Computed values

| Formula | Space group | Case | Functional | Remark | Result |
|---|---|---|---|---|---|
| monoclinic HfO₂ | - | Sc substitutional on Hf (ScHf), charge -1 | r2SCAN | - | 5th shortest Sc–O interatomic distance 2.22 Å; spring constant along the line from scandium to the 5th closest oxygen atom 1.2 eV/Å²; 6th shortest Sc–O interatomic distance 2.26 Å; spring constant along the line from scandium to the 6th closest oxygen atom -0.3 eV/Å²; 7th shortest Sc–O interatomic distance 2.31 Å; spring constant along the line from scandium to the 7th closest oxygen atom -0.4 eV/Å² |
| SiMe3Cl adsorbed on Si(100)-(2×1), with one F on each dimer atom | - | coverage 0.85 per nm², intact | ωB97M-V//r2SCAN+rVV10 | not checked against measurements | ΔE_ads (negative means binding) -0.60 eV |
| single Co atom on freestanding monolayer h-BN with one N vacancy | - | where it lands from above | r2SCAN+rVV10 | - | q_Bader(Co) -0.38 e; local magnetic moment on the Co atom from Hirshfeld partitioning 0.00 Bohr magnetons; total spin moment M_tot 0 Bohr magnetons; nearest-neighbor Co–B distance 1.84 Å |
| amorphous multicomponent oxide with In, Ga and Zn cations in a mole ratio of 3:1:1 | - | In atom (bonded to 5 O; to 6 O without the defect; 3.02 Å from the defect) at an O vacancy (charge +2; the missing O was bonded to 2 In and 2 Zn; nearest metals In at 2.0 Å, Zn at 2.3 Å, Zn at 2.3 Å, In at 3.0 Å and Zn at 3.4 Å) | r2SCAN | not checked against measurements; a learned potential made the glass; includes a lasting rearrangement of the glass; without the cell's charged background, about 0.2 eV higher per unit of positive charge; with the core hole its sign may differ | initial-state contribution to the In 1s binding energy shift from the average over In atoms in the defect-free film -0.36 eV; initial-state In 1s core-level binding energy shift relative to the same atom in the defect-free structure 0.18 eV |
| gaseous NbEtCl4 | - | name: tetrachloro(ethyl)niobium | binary-encounter-Bethe (BEB) theory on Hartree-Fock orbitals with an ωB97M-V threshold | not checked against measurements; Hartree-Fock's electronic state may differ from DFT's | total electron-impact ionization cross section at the peak 20.9 Å²; E(σ_max) for electron-impact ionization 74 eV |
| Ta | Im3̄m, no. 229 | in tension along [110], other stresses relaxed | PBEsol | - | σ_true at 1% tensile strain 1.88 GPa; σ_true at 2.5% tensile strain 4.57 GPa; σ_true at 5% tensile strain 8.83 GPa; σ_true at 7.5% tensile strain 11.6 GPa |
| TiI₄* dissociation into TiI₃* and I* on the Si-terminated C49-TiSi₂(021) surface (a < c < b) | - | - | harmonic transition-state theory on r2SCAN+rVV10//rev-vdW-DF2 | the same calculation in rev-vdW-DF2 missed its lab check on barriers; the surface itself rearranges; the saddle has no imaginary mode on a rigid slab; it probably has a faster way to split | base-10 logarithm of the forward reaction rate constant in s⁻¹ at 200 °C 12.0; base-10 logarithm of the forward reaction rate constant in s⁻¹ at 300 °C 12.2; base-10 logarithm of the forward reaction rate constant in s⁻¹ at 400 °C 12.3 |
| Cu_i in amorphous Ru₅₀Ti₅₀ | - | relaxed from the largest voids, mean over sites | r2SCAN | not checked against measurements; a learned potential made the glass; some hops don't start from their lowest state; the glass settled further at some sites | solution energy at the saddle point of the lowest-barrier hop, relative to bulk Cu 1.26 eV |
| reaction Ni(acac)2* → Ni(acac)* + acac* on Al/Ni-terminated NiAl(110) precovered with 12.2 Al per nm² | - | 1.64 nm² cell, acac: acetylacetonate | rev-vdW-DF2 | this method missed its lab check on clean surfaces' barriers; the barrier may be far too high, as the path may not begin at the reactant's lowest pose; the saddle has no imaginary mode on a rigid slab; the saddle is mainly another motion than the bond's breaking; it binds differently on the clean surface; the clean surface's value is doubtful | transition-state destabilisation relative to the clean surface, both energies referenced to the gas (positive = less stable) -1.30 eV |
| gas-phase reaction Ti(NEtMe)4 + H2S → Ti(NEtMe)3(SH) + HNEtMe | - | - | r2SCAN-D4//PBE0-D3(BJ) | not checked against measurements | reaction enthalpy at 298 K -46.0 kJ mol⁻¹ |
| gaseous GaMe(dmae) | - | name: (2-dimethylaminoethoxo)(methyl)gallium | binary-encounter-Bethe (BEB) theory on Hartree-Fock orbitals with an ωB97M-V threshold | not checked against measurements | total EI cross section (8 eV) 0.368 Å²; total EI cross section (10 eV) 0.770 Å²; total EI cross section (12 eV) 1.35 Å²; total EI cross section (15 eV) 2.76 Å²; total EI cross section (20 eV) 6.57 Å²; total EI cross section (30 eV) 12.6 Å² |
| a free-standing (112) film of 2 cation layers cut from anatase (I41/amd) TiO2 | - | bare | r2SCAN+rVV10 | not checked against measurements; the film left that phase as it relaxed, and what it became depends on the search | surface excess stress per side of the slab, parallel to the 5.34 Å cell axis (negative if compressive) -0.96 N/m; half the slab's total excess 2D stress perpendicular to the 5.34 Å lattice vector (tensile positive) -1.07 N/m; excess shear stress abs(σ12) per slab surface (axis 1 along the 5.34 Å lattice vector) 0.00 N/m |
| α-quartz SiO₂ | - | C substitutional on O (CO), charge -2, atom: C with 3 Si at 1.75 to 1.78 Å, part of the defect | HSE06 ΔSCF on r2SCAN geometries | such values missed their lab check | C 1s BE shift referenced to the carbon-on-silicon defect with charge 0 -12.51 eV |
| Cu | Fm3̄m, no. 225 | B_i–B_i defect pair, 108-site supercell | RPBE on rescaled r2SCAN geometries | not checked against measurements; the lone B has another site of nearly the same energy; the interaction reaches far, so further shells and periodic images may matter | binding energy (most stable structure identified, positive for attraction and negative for repulsion) 0.375 eV |
| O in place of one Ti atom 5.1 Å below the Si/Ti-terminated Ti5Si3(0001) surface | - | O relaxes off the site | rev-vdW-DF2 | metastable, as the impurity lies lower away from the site | O height above the topmost atoms of the clean surface -6.50 Å; deviation of the oxygen atom from the regular lattice position 2.39 Å; nearest-neighbor O–Ti distance 2.07 Å; q_Bader(O) -1.32 e; maximum host-atom displacement Δr_max 0.15 Å |
| [Ga(C₄H₄O₄)(H₂O)₅]⁺ cation in water | - | octahedral, singlet, ligand bound by 1 carboxyl O; ligand, in any protonation state: succinate | ωB97M-V/SMD//B3LYP-D4 with no outer waters | - | Ga IAO atomic charge 1.37 e; intrinsic atomic orbital charge on the succinate ligand -1.31 e; average intrinsic atomic orbital (IAO) charge per coordinated water molecule 0.19 e; most positive IAO partial charge among the hydrogen atoms 0.453 e |
| isolated neutral Cl–Sc diatomic system | - | lowest electronic state found | scalar-relativistic r2SCAN | - | E_HOMO at R = 1 Å -3.18 eV; E_HOMO at R = 1.1 Å -3.01 eV; E_HOMO at R = 1.2 Å -2.84 eV; E_HOMO at R = 1.3 Å -3.67 eV; E_HOMO at R = 1.4 Å -3.61 eV; E_HOMO at R = 1.5 Å -3.64 eV |
| polar o-HfO₂ co-doped on the cation sublattice with Y (12.5%) and Nb (12.5%) | - | stress-free, one quasi-random Hf24Y4Nb4O64 cell, single domain, axis 1 the long one and 3 along the polarization as counted from fluorite | HSE06 | not checked against measurements | elastic stiffness constant C44 89 GPa; elastic stiffness constant C55 74 GPa; elastic stiffness constant C66 118 GPa |
| InGaZnO₄ (amorphous, low density, 5.53 g/cm³) | - | O atom (bonded to 1 Ga and 2 Zn; to 1 In, 1 Ga and 2 Zn without the defect; 2.67 Å from the defect) at an O vacancy (charge +2; the missing O was bonded to 1 Ga and 2 Zn; nearest metals Zn at 2.3 Å, Ga at 2.3 Å, Ga at 3.0 Å, Zn at 3.2 Å and Ga at 3.8 Å) | HSE06 on r2SCAN geometries | such values missed their lab check; a learned potential made the glass; includes a lasting rearrangement of the glass | ¹⁷O NMR quadrupolar coupling parameter C_Q 5.18 MHz |
| Y2Ir3Ge5 | Ibam | r2SCAN structure, axes c < a < b | r2SCAN with spin–orbit coupling | - | areal ballistic conductance for transport normal to the (001) plane 0.193 ×10¹⁵ S/m²; areal ballistic conductance for transport normal to the (100) plane 0.199 ×10¹⁵ S/m²; areal ballistic conductance for transport normal to the (010) plane 0.192 ×10¹⁵ S/m²; areal ballistic conductance for transport normal to the (110) plane 0.208 ×10¹⁵ S/m²; areal ballistic conductance for transport normal to the (101) plane 0.196 ×10¹⁵ S/m²; areal ballistic conductance for transport normal to the (011) plane 0.198 ×10¹⁵ S/m² |
| Ru(0001) (clean surface) | - | pentakis(dimethylamido)tantalum adsorbed, 1.01 nm² cell | transition-state theory on optB88-vdW//r2SCAN+rVV10 | not checked against measurements | Arrhenius activation energy Ea,des for desorption of the intact molecule, T = 250 °C 1.63 eV; log10 of the first-order rate constant for molecular desorption in s⁻¹ at 150 °C 3.8; log10 of the first-order rate constant for molecular desorption in s⁻¹ at 250 °C 7.5; log10 of the first-order rate constant for molecular desorption in s⁻¹ at 350 °C 10.0; log10 of the first-order rate constant for molecular desorption in s⁻¹ at 450 °C 11.8 |
| SiMe3(NMe2) adsorbed on fluorinated bixbyite Y2O3(111), with 3.1 bridging F per nm² | - | coverage 0.52 per nm², intact | r2SCAN+rVV10 | not checked against measurements | ΔE_ads (negative means binding) -1.21 eV |
| polar o-ZrO₂ with 6.25% of the cations replaced by Nd and 1.56% of the O sites left vacant as compensation | - | (111) film at 0% biaxial strain, one quasi-random Zr30Nd2O63 cell | r2SCAN+rVV10 | - | cell volume divided by the number of cation sites 34.48 Å^3; average anion off-centering along the polar direction, relative to the fluorite sites 0.272 Å; average biaxial film stress σf (compressive negative) 0.1 GPa |
| polar orthorhombic ZrO₂ with both Si substitution (3.12% of cation sites) and uncompensated O-site vacancies (1.56% of O sites) | - | stress-free, one quasi-random Zr31SiO63 cell, uniform polarization reversal with the polar and spacer layers swapping roles | r2SCAN+rVV10 | - | transition-state cell volume normalized per cation site 33.84 Å^3; calculated bandgap energy (at the transition state) 1.55 eV |
| HfO₂:Ca (3.12 cat%) in the monoclinic P21/c phase with compensating V_O on 1.56% of sites | - | clamped to the polar phase's (111) plane at -2% biaxial strain, in its own lowest orientation, one quasi-random Hf31CaO63 cell | r2SCAN+rVV10 | not checked against measurements; the monoclinic phase is strongly distorted | one third of the trace of the static dielectric tensor at fixed strain 20.4; εzz(0) at fixed strain, z along the film normal, long axis ≈55° and twofold axis ≈55° from z, z within its acute angle 19.7; mean high-frequency relative permittivity 4.52; smallest principal component of the clamped static dielectric tensor 15.0; intermediate principal static κ at fixed strain 19.9; highest principal static relative permittivity at constant strain 26.4 |
| amorphous In-Zn mixed oxide with a molar In-to-Zn ratio of 1:5 | - | O atom (bonded to 1 In and 2 Zn; 2.85 Å from the defect) at an O vacancy holding two H (charge +2; as one H on metal and a hydroxyl; the missing O was bonded to 3 In; nearest metals In at 2.1 Å, In at 2.2 Å, In at 2.9 Å, Zn at 3.5 Å and In at 3.6 Å) | HSE06 on r2SCAN geometries | such values missed their lab check; a learned potential made the glass | ¹⁷O NMR quadrupolar coupling parameter C_Q 5.36 MHz |
| cubic BAs | F4̄3m, no. 216 | Sn substitutional on B (SnB), charge +1 | r2SCAN | such values missed their lab check, which had only other elements | average change in boron 1s binding energy from its perfect-crystal value for 11 atoms 3.5 Å from the defect center (initial-state approximation) 0.46 eV |
| free-standing (111) slab of monoclinic (P21/c) ZrO₂ with 5 cation layers | - | at +1.5% biaxial strain, bare | r2SCAN+rVV10 | not checked against measurements | cation interlayer distance d_1,2, counted from the surface and averaged over the two sides of the slab 2.792 Å; cation interlayer distance d_2,3, counted from the surface and averaged over the two sides of the slab 2.808 Å |
| Si₄O₅N₂ in non-crystalline form | - | one H2 molecule, at one cell's lowest site, centred 2.85 Å from the nearest atom of the undisturbed glass, closest contact H to O 2.72 Å | r2SCAN+rVV10 | not checked against measurements; a learned potential made the glass | solution energy (relative to the free gas, negative if bound) -0.12 eV; ΔZPE of dissolution 0.06 eV |
| the reactant complex of the gas-phase reaction MoCl5 + SiH3OSiOSiH3 → Mo(SiCl(OSiH3)2)Cl4 | - | doublet; second reactant: a molecular model of a twofold Si, which is a silylene; surface modeled: silica | ωB97X-D3(BJ) | - | interatomic distance R(Mo-Cl) for the bond cleaved during the reaction 2.40 Å; bond order (Mayer) of the Mo–Cl bond broken on going from reactants to products 0.83; Mo–Si distance (bond formed in the reaction) 3.28 Å; Mo-Si MBO (bond formed on reaction) 0.04; Si–Cl distance (bond formed in the reaction) 2.60 Å; Si-Cl MBO (bond formed on reaction) 0.39 |
| polar orthorhombic (Pca21) Hf0.5Zr0.5O2 with Ge on 6.25% of the cation sites | - | (111) film at +1% biaxial strain, one quasi-random Hf15Zr15Ge2O64 cell, uniform polarization reversal through the tetragonal structure | PBEsol | not checked against measurements; the tetragonal structure is distorted | transition-state energy for polarization switching, relative to the initial polar state 33.4 meV per formula unit; energy difference between the reversed and initial states at fixed dopant positions 12.8 meV per formula unit; ½ΔP on switching, c-axis component 43.2 μC cm⁻² |
| clean TiN(100) versus amorphous Al₂O₃ with a surface OH density of 7.2 per nm² | - | initial uptake of bis(tert-butylimido)bis(dimethylamido)molybdenum after the inhibitor bis(dimethylamino)dimethylsilane (100 Pa; a full layer wherever it stays), precursor at 10 Pa | transition-state theory on optB88-vdW//r2SCAN+rVV10 (no better than guessing on published processes) | r2SCAN+rVV10 missed its lab check on sticking probabilities; first steps on ideal surfaces, not a film's selectivity; one patch of a glass that a learned potential made; the limits are for a further step that takes 1 s or no time; the slab has a lower form; this approach missed its lab check on selectivity; uptake on TiN(100) may be too low | lower end of the estimated range of log10 of the TiN(100) versus Al₂O₃ uptake-rate ratio at 150 °C -5.8; upper bound of the log10 uptake-rate ratio of TiN(100) to Al₂O₃ at 150 °C -2.0 |